Computed values

h-boron nitride [P6_3/mmc], complex formed by substitutional O on the N site and substitutional O on the N site, charge -1, S = 1/2, close to C1 site symmetry, experimental lattice parameters by DD-PBE0 on HSE06 geometries => net spin on all the B atoms 0.83 electrons, net spin on all the N atoms 0.08 electrons, net spin on all the O atoms 0.09 electrons